When the etch step (*C)3CH + H(g) → (*C)2CH2 + *C• (H• breaking the C-C back bond) on diamond(111):H at one monolayer, one H bonded to each outermost C atom (A_cell = 0.88 nm²) is calculated with r²SCAN+rVV10, the change in outward dipole moment per cell from the initial surface to the transition state is -0.06 e Å and the change in the slab's outward dipole per simulation cell from the unreacted surface to the products before desorption is -0.01 e Å.

When the etch step (*Ge)Si(OH)3 + H2O(g) → *GeH + Si(OH)4(g) (H2O breaking the last Si-Ge back bond) on Ge(111) surface with each topmost Ge atom bonded to one H atom (A_cell = 1.25 nm²) is calculated with r²SCAN+rVV10, the change in outward dipole moment per cell from the initial surface to the transition state is 0.28 e Å, the Hirshfeld charge of the reacting Ge in the TS is -0.10 e, the Hirshfeld charge of the reacting Si in the TS is 0.54 e, the Hirshfeld charge of the reacting O in the TS is -0.11 e, the Hirshfeld charge of the reacting H in the TS is 0.15 e and the change in perpendicular dipole moment per cell from the starting surface to the end of the step (positive towards the vacuum, any evolved gas removed) is -0.08 e Å.

We ran r²SCAN+rVV10 on the reaction Sn (adatom) + Al (top layer) → Sn (top layer) + Al (adatom) (incorporation of an adatom) on clean AlAs(110) (1.36 nm² cell) and found that its change in the cell's outward dipole (with Sn in the top layer, and the Al atom that it displaced as an adatom nearby, from the slab with Sn as an adatom) is -0.01 e Å.

We ran r²SCAN+rVV10 on the reaction C3H8(g) → CH(CH3)2* + H* (dissociative adsorption; CH(CH3)2 goes to the Al atom and H to the N atom) at two top atoms that face each other across a trough (bare Al and bare N) on bare AlN(101̄0) (A_cell = 1.23 nm²) and found that its change in outward dipole moment per cell from the initial surface to the transition state is 0.18 e Å and its Δμ (outward, per cell), adsorbed products minus pre-step surface is 0.06 e Å.

We ran r²SCAN+rVV10 on the etch step (*Ge)(*GeH)(*Si)SiH + Cl2(g) → (*Ge)(*GeH)SiHCl + *SiCl (Cl2 breaking the Si-Si back bond) on H-terminated Si₀.₅Ge₀.₅(100)-(2×1) with one H per dimer atom (initial d(Si–H) = 1.49 Å, d(Si–Si) = 2.36 Å, d(Si–Ge) = 2.40 and 2.45 Å at the reacting Si, 2.36 Å bond cleaved, 1.22 nm² supercell) (remark: one random arrangement of the alloy) and found that its change in perpendicular dipole moment per cell from the starting surface to the end of the step (positive towards the vacuum, any evolved gas removed) is -0.22 e Å.

We ran r²SCAN+rVV10 on the reaction O-H* + MgCp2 → O-Mg(C5H5)* + CpH (first ligand exchange) on hydroxylated monoclinic HfO2(-111), with 2.3 terminal OH and 2.3 bridging OH per nm² (1.31 nm² cell) (remark: other bonds change too) and found that its change in outward dipole moment per cell from the initial surface to the transition state is 0.24 e Å, its Hirshfeld partial charge of the reacting H at the TS is 0.09 e and its Hirshfeld partial charge of the reacting Mg at the TS is 0.48 e.

When the etch step *In + *AsH2 + HBr(g) → *In-Br + AsH3(g) (HBr turning AsH2 into AsH3; once the site has reacted with 2 HBr) on bare (110)-oriented InAs substrate (A_cell = 1.57 nm²) is calculated with r²SCAN+rVV10 (remark: the saddle covers only a later part of the step), the change in outward dipole moment per cell from the initial surface to the transition state is 0.24 e Å.

We ran r²SCAN+rVV10 on the reaction Ga-N-H* + TaCl5 → Ga-N-TaCl4* + HCl (next cycle's ligand exchange; following N-H* + GaMe3 → N-GaMe2* + CH4 and then N-GaMe2* + NH3 → N-GaMe(NH2)* + CH4 and then N-GaMe(NH2)* + NH3 → N-Ga(NH2)2* + CH4; the grafted Ga is bonded to one N and one NH2 of the surface) on (0001) surface of β-Si₃N₄ covered with NH₂ (6.0 nm⁻²) and NH (6.0 nm⁻²) (A_cell = 1.50 nm²) and found that its net change over the step in the simulation cell's out-of-plane dipole (positive outwards, initial surface to final surface, any gas-phase product removed) is -1.44 e Å.